Calculated properties

When interstitial Mo in diamond cubic Si (space group Fd-3m) (charge +1, spin 1/2, about C3v symmetry, nucleus: Si with 4 Si at 2.34 to 2.39 Å and 1 Mo at 2.49 Å, 2.49 Å from the atom with the most spin) is calculated with PBEsol on HSE06 geometries (remark: sensitive to the k-mesh), the net spin on the atom (in its Voronoi cell) is 0.016 electrons.
When a silicon self-interstitial in 3C-carborundum (space group F-43m) (3C polytype, charge +1, spin 1/2, about Cs symmetry, nucleus: Si with 4 C at 1.85 to 1.97 Å and 1 Si at 2.48 Å, 2.48 Å from the atom with the most spin, mean of 2 alike) is calculated with hybrid DFT (HSE06) (remark: this charge is never the stable one; the state is in doubt), the net spin on the atom (in its Voronoi cell) is 0.040 electrons, the net s spin on the atom (in its PAW sphere) is 0.003 electrons, the net p spin on the atom (in its PAW sphere) is -0.002 electrons and the net d spin on the atom (in its PAW sphere) is 0.016 electrons.
We ran DD-PBE0 on HSE06 geometries on copper at the hafnium position in monoclinic hafnium(IV) oxide (charge -2, spin 1/2, about C1 symmetry, nucleus: Hf with 7 O at 2.01 to 2.27 Å, 3.6 Å from the atom with the most spin) and found that its net spin on the atom (in its Voronoi cell) is 0.003 electrons.